The reaction SiMe3(NHSiMe3) → SiMe3* + NHSiMe3* (dissociative adsorption) on bare TiN(100) (1.16 nm² cell) was studied in r2SCAN+rVV10 (remark: crowded by its periodic images; its electronic state is in doubt), where its net Bader charge of the reacting Ti atom at the saddle point equals 1.96 e and its net Bader charge of the reacting Si atom at the saddle point equals 2.95 e.